Calculated properties

crystal & functional & remark & lowest hopping diffusion barrier [eV] \\
\hline
Co on Pt(111)-supported pseudomorphic bilayer Ag (one adatom) & RPBE & not checked against measurements; the added element's arrangement is assumed & 0.010 \\